Simulation summary

PBE run on fluorite-type PtGa2 (Fm-3m) finished: electronic DOS in a window of about ±0.2 eV centered on the Fermi energy = 0.419 states/eV per atom, mean magnitude of the group velocity on the Fermi surface = 9.738 10⁵ m/s, Voigt–Reuss–Hill shear modulus = 21.96 GPa, E_Hill = 61.75 GPa, elastic stiffness coefficient c11 = 130.2 GPa, elastic stiffness coefficient c12 = 98.96 GPa